With HSE06, we obtain for NiPt$_{3}$S$_{4}$ (space group Fmmm) a calculated smallest direct gap of 1.235 eV. With HSE06, we obtain for LaYO3 (space group Imma) (+2% biaxial strain in the (100) plane) a calculated smallest direct gap of 4.963 eV, a hole mass (harmonic mean over directions) of 1.076 m_e, an energy relative to the unstrained cell of 10.34 meV/atom and a mean in-plane stress, positive in tension of 5.300 GPa. With r2SCAN+D3(BJ)-ATM, we obtain for C$_{2}$H$_{2}$N$_{2}$S$_{2}$ (space group Pbca) (at 1.5 GPa) a calculated smallest direct gap of 2.960 eV. With rev-vdW-DF2, we obtain for AgSnGaF$_{6}$ (space group P3) a calculated smallest direct gap of 3.648 eV.